{"compound": "AlMoNiTa", "space_group": "F-43m, No. 216", "system": "-0.75% uniaxial strain along [001]", "method": "HSE06", "calculated band gap [eV]": 0.0}
{"compound": "In2Ni12TaV", "space_group": "I4/mmm, No. 139", "method": "r2SCAN", "V/N [Å3/atom]": 12}
{"compound": "Ge7PbSeTe7", "space_group": "Cm, No. 8", "system": "-4.5% uniaxial strain along [100]", "method": "PBEsol", "remark": "doubtful: the gap is so narrow that the bands may be inverted", "conduction-band effective mass [m_0]": 0.19}
{"compound": "CGaHf3", "space_group": "Pm-3m, No. 221", "method": "r2SCAN", "bulk modulus [GPa]": 156}
{"compound": "C16H8F6O6S2", "space_group": "P-1", "system": "at 1.5 GPa", "method": "RS-DDH", "calculated band gap [eV]": 4.1}
{"compound": "AgCa2Cl6Li", "space_group": "R3, No. 146", "method": "LDA", "onset energy of strong light absorption (abs. coeff. 10/μm) [eV]": 4.813, "R(589 nm) [%]": 10.73, "refractive index n (λ = 589 nm)": 1.974, "k at 589 nm": 0.000, "refractive index n (λ = 193 nm)": 2.589, "k at 193 nm": 0.786}
{"compound": "BeCd5S3Te3", "space_group": "Cm, No. 8", "system": "-2.4% biaxial strain in the (001) plane", "method": "r2SCAN", "calculated minimum direct band gap [eV]": 1.152}
{"compound": "F11O5Sb7", "space_group": "C2, No. 5", "system": "at 7.5 GPa", "method": "PET-OMAD-S (machine-learned potential)", "V/N [Å3/atom]": 13}
{"compound": "V2Cr2Al5", "space_group": "Immm", "system": "+2% biaxial strain in the (001) plane, other dimensions held", "method": "rVV10", "net magnetic moment μ [μ_B/atom]": 0.2}
{"compound": "Hg3S2Te2Zn", "space_group": "P3m1, No. 156", "system": "-2.4% biaxial strain in the (0001) plane", "method": "OFR2", "calculated band gap [eV]": 0.0}
{"compound": "IrMnZn4", "space_group": "C2/m, No. 12", "system": "+0.5% uniaxial strain along [100]", "method": "HSE06", "calculated band gap [eV]": 0.0}
{"compound": "W3VS6Se2", "space_group": "P3m1", "system": "at 1 GPa", "method": "r2SCAN+D3(BJ)-ATM", "net magnetic moment μ [μ_B/atom]": 0.1}
{"compound": "tin(II) oxide", "space_group": "Pmn21, No. 31", "system": "-0.5% biaxial strain in the (100) plane", "experimental value": "unstrained SnO (P4/nmm): band gap = 0.7 eV (indirect, optical absorption)", "method": "HSE06+D3(BJ)", "calculated band gap [eV]": 1.8}
{"compound": "AlCo6Ga2", "space_group": "C2/m, No. 12", "method": "PBEsol", "V/N [Å3/atom]": 11}
{"compound": "Cu3Mn3Se8", "space_group": "R-3m, No. 166", "system": "spins up-up-down", "method": "TASK", "net magnetic moment μ [μ_B/atom]": 0.2}
{"compound": "Pb2STe3Zn2", "space_group": "R3m, No. 160", "method": "PET-OMAD-S (machine-learned potential)", "remark": "without LO-TO splitting", "highest-frequency Γ mode without LO–TO splitting [cm⁻¹]": 204}